DFT results

With r2SCAN, we obtain for Ruddlesden-Popper Sr2MoO4 a bulk modulus of 145 GPa.